Calculations on MgGeN2 in R-3m with SOGGA yield a volume of 13.6 Å³ per atom.
With MACE-MPA-0 (machine-learned potential), we obtain for AuBiIn$_{2}$Sn in P3m1, trigonal an elastic constant C44 of 15.84 GPa, a Poisson's ratio (Hill average) of 0.386, a longitudinal speed of sound in a polycrystal of 2.561 km/s, a transverse speed of sound in a polycrystal of 1.103 km/s and an elastic Debye temperature of 121.7 K.
With r2SCAN meta-GGA, we obtain for Al$_{9}$Mo$_{2}$Nb in Fmmm, orthorhombic a lowest optical phonon at the zone centre (negative if imaginary) of -66.60 cm⁻¹.
With DFT (PBEsol), we obtain for GeTe$_{2}$ in Pbcn, orthorhombic (+6.75% shear strain between [100] and [001]) (remark: without LO-TO splitting) a highest zone-center phonon of 154 cm⁻¹.